Computed values

Compound, Case, Method, Remark, Result
dissociation of [In(H2O)6]³⁺ into [In(OH)(H2O)5]²⁺ and H⁺ in water, -, PBE0-D3(BJ)/SMD//B3LYP-D4 with 12 explicit outer waters, the same calculation in ωB97M-V/SMD missed its lab check; the method's mean absolute error on like measurements is 2.2 log units, "dissociation constant (pKa, 25 °C) 2.3"
the aqueous equilibrium [Ru(C2HO4)(H2O)5]²⁺ ⇌ [Ru(C2O4)(H2O)4]⁺ + H2O + H⁺, "ligand, in any protonation state: oxalate", ωB97M-V/SMD//B3LYP-D4 with 12 explicit outer waters, this method missed its lab check; the method's mean absolute error on like measurements is 1.6 log units; a structure keeps a stray imaginary mode, "dissociation constant (pKa, 25 °C) -2.3; ΔG° of reaction at 25 °C -13.2 kJ/mol"